Calculated properties

c-In2O3, substitutional N on the O site (N_O), net magnetization 1 μB (q = +2), 0 μB (q = +1) | DFT-r2SCAN (remark: one charge is never the lowest (negative U); the host also self-traps holes; such barriers missed their lab check, and real ones can be far lower) | Eb,p (classical, CC diagram, q = +1 before capture) 0.02 eV | Marcus barrier height for hole trapping at the defect with charge +1 0.02 eV